crystal, system, functional, in-plane lateral strain [%]
TaMoS2Se2, "nanosheet, +1% uniaxial strain along the shortest lattice vector", DFT (r2SCAN), -0.260